| crystal | case | method | remark | E_mix (reference: SbTaSe4 and BiTaSe4 sheets of the same type) [meV/atom] |
|---|---|---|---|---|
| BiSbTa2Se8 | free-standing 2D crystal | RPBE | doubtful: it includes the strain energy of another functional's geometry | 0.515 |